Calculated properties

1. LaAsTe(111) (space group Pnma): r2SCAN+rVV10 ionisation energy 4.19 eV
2. ScAlTiO$_5$(011) (space group Pnma): r2SCAN surface formation energy 1.05 J/m2
3. ordered In$_{0.875}$Al$_{0.125}$P (space group F$\bar{4}$3m): HSE06 calculated energy band gap 1.71 eV
4. Cu$_2$NiSn(110) (space group F$\bar{4}$3m): r2SCAN (remark: on (110), nearest to Ni) energy barrier for dissociating gaseous H$_2$ on the surface (r²SCAN) 0.13 eV
5. LaBiS (space group P4/nmm): r2SCAN+rVV10 heat of formation -1.73 eV per atom
6. Na$_2$CaCu$_2$Ge$_2$Se$_6$ (space group C2): HSE06 calculated energy band gap 2.41 eV
7. GdSb$_8$(BF$_4$)$_7$F$_{36}$ (space group Pm): r2SCAN+rVV10 (remark: the magnetic order is undecided) maximum magnetic moment on an individual atom 6.76 μB, magnetization 0.08 T, energy by which FM order is favored over the best competing order 0.0 meV per magnetic atom
8. AlTaN$_2$(10$\bar{1}$0) (space group P6$_3$/mmc): r2SCAN surface formation energy 2.42 J/m2
9. Ba$_2$Sc$_8$Pd$_7$Sb$_8$S$_2$ (space group P$\bar{4}$m2): r2SCAN heat of formation -1.29 eV per atom
10. ErTaO4 (space group C2/c): r2SCAN lowest energy change on exchanging the positions of two dissimilar atoms 2.34 eV
11. RbYHf$_2$O$_6$ (space group P2$_1$/c): r2SCAN mean specific surface energy of the Wulff polyhedron 0.38 J/m2, relative area of the most exposed facet family in the Wulff construction 79 %, degree of flatness of the equilibrium particle shape 6.6, particle elongation (Gibbs–Wulff construction) 1.08, Wadell sphericity of the Wulff polyhedron 0.53, 5 nm particle formation energy -3.421 eV per atom
12. Sr$_2$AgAsI$_2$ (space group P6$_3$/mmc): HSE06 calculated energy band gap 1.32 eV
13. CaLaAlO$_4$ (space group Pnma): HSE06 heat of formation -3.31 eV per atom
14. Lu2Os (space group I4/mmm): r2SCAN heat of formation -0.35 eV per atom
15. Ta$_4$PtZn$_2$(112) (space group I4/mmm): r2SCAN surface formation energy 2.26 J/m2
16. 3R-CuCrO$_2$(01$\bar{1}$2): RPBE (remark: on (01−12), nearest to Cr) RPBE energy of CO$_2$ fragments coadsorbed on neighboring sites 1.40 eV